Task: estimate the r²SCAN result for the CaPd3As2(001) surface (space group C2/m).
Answer: surface energy σ 1.01 J/m2

Q: What does r²SCAN give for the Ta2MnFe3(20-23) surface (space group P6_3/mmc)?
A: The surface energy σ is 2.95 J/m2.

Task: estimate the r²SCAN+rVV10 result for the CaPdBi(100) surface (space group Pnma).
Answer: surface energy σ 0.98 J/m2

Task: estimate the r²SCAN result for the Mo2NiP(012) surface (space group P2_1/m) (non-spin-polarized).
Answer: surface energy σ 1.78 J/m2